## high-temperature clinoenstatite (MgSiO3) (C2/c), F on O's site, site 8f at 0.12 0.25 0.16
r2SCAN with HSE06 band edges results
emission FWHM at 300 K for hole capture in charge state -1: 0.90 eV

## ordered Ba0.75Ca0.25O (Amm2), (100) surface plane, BaCaO2-terminated, with Ba2O2 beneath, from the bulk band edges
r²SCAN results
ionisation energy: 3.49 eV

## SrMnIrO6 (P312), neutral Sr vacancy, Sr-rich
r2SCAN+U results
formation energy E_f: 10.03 eV

## c-BN, Si_N
r2SCAN with HSE06 band edges results
remark: further charges may be stable
E(-1/0) - E_VBM: 3.08 eV
E_CBM - E(-1/0): 2.71 eV

## AgMg2AlTe4 (I-42m), V on Mg's site, in the growth that favours it most
r2SCAN+rVV10 with HSE06 band edges results
remark: further charges may be stable
defect formation energy E^f for a mid-gap Fermi level: 1.09 eV

## RbTmS2 (R-3m), (10-14) surface plane, S-terminated, with RbTm beneath, from the bulk band edges
HSE06 results
remark: 4f levels left out
ionisation energy: 5.17 eV

## ZnBeSe2 (I-42d), zinc diffusion via vacancies, ion charge: 2, path: the easiest
HSE06 on a learned potential's paths results
migration barrier: 0.94 eV

## Zn2GeSiP4 (I-4), neutral Ge vacancy, Ge-rich
r²SCAN results
remark: ends as P on Ge's site beside a vacancy of P
total magnetic moment change ΔM: 0.0 μB